| Crystal | Symmetry | Case | Functional | Near-Fermi-level density of states (DOS, window half-width ≈ 0.4 eV) [states/eV per atom] |
|---|---|---|---|---|
| Hf1 N3 Ti2 | No. 164 | F at the N position (next to 6 Ti), 1 of 12 replaced | r²SCAN+rVV10+SOC | 0.402 |